Computed values

r2SCAN+rVV10 gives the (100) Sc2V3O8 surface in C2/m (9.9 Å film) an electron affinity χ of 1.32 eV. hybrid DFT (HSE06) gives a 2D slab of Mn2GeI6 an electron affinity χ of 2.78 eV.